At the optB86b-vdW+U level, LuSnO (P4/nmm) shows a N(E) within ~0.2 eV of E_F of 0.195 states/eV per atom.
At the r2SCAN+rVV10 level, LaAu3Al2 (P6/mmm) shows a N(E) within ~0.2 eV of E_F of 0.473 states/eV per atom.
At the HSE12 level, hexagonal PtNi3Si2 (P-6m2, No. 187) (pressure: 1.5 GPa) shows a N(E) within ~0.2 eV of E_F of 0.285 states/eV per atom.
At the GGA-PBEsol level, tetragonal Rb2TlAlCl6 (P4/mmm, No. 123) shows a N(E) within ~0.2 eV of E_F of 0.108 states/eV per atom.
According to r2SCAN meta-GGA, orthorhombic MoCoNi2Si5 (Imm2, No. 44) (+1% (100) biaxial strain) has a N(E) within ~0.2 eV of E_F of 0.504 states/eV per atom, an elastic strain energy of 2.667 meV/atom and a half-trace of the in-plane stress tensor (compression negative) of 3.333 GPa.
At the r2SCAN meta-GGA level, tetragonal BaSr2Ca3 (P4/mmm, No. 123) (+1% (100) biaxial strain) shows a N(E) within ~0.2 eV of E_F of 1.466 states/eV per atom, an elastic strain energy of 0.133 meV/atom and a half-trace of the in-plane stress tensor (compression negative) of 0.003 GPa.
At the MS-B86bl level, Cd3PtGa3Ge2 (P-62m) (at 9 GPa) (remark: doubtful) shows a N(E) within ~0.2 eV of E_F of 0.385 states/eV per atom.
At the HSE06 hybrid DFT level, rhombohedral SnAl2C (R-3m, No. 166) shows a N(E) within ~0.2 eV of E_F of 0.231 states/eV per atom and a ⟨v_F⟩ of 10.81 10⁵ m/s.
According to r2SCAN meta-GGA, cubic Pd2CuSn (Fm-3m, No. 225) (pressure: 4 GPa) has a N(E) within ~0.2 eV of E_F of 0.353 states/eV per atom and a ⟨v_F⟩ of 9.927 10⁵ m/s.
At the r2SCAN meta-GGA level, NdAlSi2 (P-3m1) shows a N(E) within ~0.2 eV of E_F of 0.755 states/eV per atom, a spin polarization P close to the Fermi level of 61.58 % and a maximum local spin moment of 3.194 μB.
At the r2SCAN meta-GGA level, trigonal Ru2BiO6 (P-31m, No. 162) (+3% (0001) biaxial strain) (remark: doubtful: the average over energy may be far from the value at the Fermi level itself, and can even change the other way) shows a N(E) within ~0.2 eV of E_F of 0.749 states/eV per atom.
According to TASK, trigonal AgNi3Au3In3 (P3m1, No. 156) has a N(E) within ~0.2 eV of E_F of 0.422 states/eV per atom.
At the SCAN+rVV10 level, cubic IrAgZnGa (F-43m, No. 216) shows a N(E) within ~0.2 eV of E_F of 0.339 states/eV per atom and a ⟨v_F⟩ of 8.861 10⁵ m/s.
According to r2SCAN+rVV10, tetragonal Pt4CoAl5 (P4/mmm, No. 123) has a N(E) within ~0.2 eV of E_F of 0.307 states/eV per atom, a spin polarization P close to the Fermi level of 5.19 % and a maximum local spin moment of 1.086 μB.
At the r2SCAN meta-GGA level, tetragonal Ta2Ru4CoNi (P4/mmm, No. 123) (uniaxial strain ∥ [001]: -3%) shows a N(E) within ~0.2 eV of E_F of 0.979 states/eV per atom and a uniaxial stress σ (positive in tension) of -4.613 GPa.
According to LAK, cubic RuPtP (F-43m, No. 216) has a N(E) within ~0.2 eV of E_F of 0.321 states/eV per atom and a ⟨v_F⟩ of 9.066 10⁵ m/s.
According to rev-vdW-DF2, trigonal ZrTaS2Te2 (P3m1, No. 156) (uniaxial strain ∥ [1-100]: -2.4%) has a N(E) within ~0.2 eV of E_F of 0.589 states/eV per atom, an elastic strain energy of 4.501 meV/atom and a uniaxial stress σ (positive in tension) of -2.369 GPa.
At the MS1 level, tetragonal V2PdCu (P4/mmm, No. 123) shows a N(E) within ~0.2 eV of E_F of 0.789 states/eV per atom and a ⟨v_F⟩ of 3.390 10⁵ m/s.
According to r2SCAN meta-GGA, trigonal MgLaNi2Ga2 (P-3m1, No. 164) has a N(E) within ~0.2 eV of E_F of 0.561 states/eV per atom.
At the GGA-PBEsol level, hexagonal zirconium monotelluride (ZrTe) (P-6m2, No. 187) (uniaxial strain ∥ [11-20]: +2.4%) shows a N(E) within ~0.2 eV of E_F of 0.157 states/eV per atom, a ⟨v_F⟩ of 2.991 10⁵ m/s, an elastic strain energy of 3.692 meV/atom and a uniaxial stress σ (positive in tension) of 2.149 GPa.
According to GGA-PBEsol, tetragonal Cr2Co3 (I4/mmm, No. 139) has a N(E) within ~0.2 eV of E_F of 1.198 states/eV per atom and a spin polarization P close to the Fermi level of -18.28 %.
At the HLE17 level, Ni2Se3 (P21/m) shows a N(E) within ~0.2 eV of E_F of 0.735 states/eV per atom.
According to revTPSS, rhombohedral Sc3C2 (R-3m, No. 166) (pressure: 5 GPa) has a N(E) within ~0.2 eV of E_F of 0.408 states/eV per atom.
According to HSE06 hybrid DFT, tetragonal MgInSnPb (P4mm, No. 99) has a N(E) within ~0.2 eV of E_F of 0.354 states/eV per atom.